DFT results

Al3Ga5As7Sb (Pm) / r2SCAN / harmonic average of the effective mass of holes over crystal directions: 0.200 m0
Pt2NiAg (P4/mmm, #123) / r2SCAN (remark: doubtful: it includes the strain energy of another functional's geometry) / E_f: -0.07 eV atom⁻¹
Ca2Rh3Ni (R-3m, #166), Co incorporated on the Ni sublattice, 1 in 4 / r2SCAN / DOS within ~0.4 eV of EF: 0.761 states/eV per atom / spin polarization around the Fermi energy: -24.16 % / net spin magnetic moment per cell: 5.208 μ_B / largest atomic spin magnetic moment: 1.970 μ_B
Zr3Ti3NbN7 (R3m, #160) / r2SCAN / E_f: -1.79 eV atom⁻¹